We ran DFT (PBEsol) on the (110) surface of Cu8Si in I4/mmm (16.0 Å film) and found that its surface energy per unit area is 1.83 J/m².

When Mg2C3(100) surface in C2/m (18.6 Å thin film) is calculated with DFT-LDA (remark: doubtful: it includes the strain energy of another functional's geometry), the surface energy per unit area is 1.98 J/m².

When the (010) surface of NiCu5Al6 in Cmmm (12.3 Å film) is calculated with r2SCAN meta-GGA, the surface energy per unit area is 0.95 J/m².

When the (010) surface of Ca2PdCuAl4 in Amm2 (10.4 Å film) is calculated with HSE06 hybrid DFT (remark: doubtful: it includes the strain energy of another functional's geometry), the surface energy per unit area is 1.26 J/m².

We ran HISS on Ti5Rh4Pd(101) surface in P4/mmm (11.5 Å thin film) (remark: doubtful: it includes the strain energy of another functional's geometry) and found that its surface energy per unit area is 2.08 J/m².

We ran r2SCAN meta-GGA on Fe2Al(100) surface in I4/mmm (7.2 Å thin film) and found that its surface energy per unit area is 2.27 J/m².

We ran r²SCAN+D3(BJ)-ATM on Ti2AlC(11-20) surface in R3m (4.5 Å thin film) and found that its surface energy per unit area is 2.78 J/m².

We ran HSE06 hybrid DFT on CaSc4Ni5(110) surface in P4/mmm (9.0 Å thin film) (remark: doubtful: it includes the strain energy of another functional's geometry) and found that its surface energy per unit area is 1.20 J/m².

We ran DFT (PBEsol) on Sn2Se3(010) surface in Pnma (4.0 Å thin film) and found that its surface energy per unit area is 0.19 J/m².

When Fr2TaCl6(111) surface in Fm-3m (6.0 Å thin film) is calculated with DFT (PBEsol), the surface energy per unit area is 0.07 J/m².

When TlPbBr3(110) surface in Cmcm (12.4 Å thin film) is calculated with DFT-LDA (remark: doubtful: it includes the strain energy of another functional's geometry), the surface energy per unit area is 0.24 J/m².

When YCo4Sn6(001) surface in I-42m (9.3 Å thin film) is calculated with HSE06 hybrid DFT (remark: doubtful: it includes the strain energy of another functional's geometry), the surface energy per unit area is 1.21 J/m².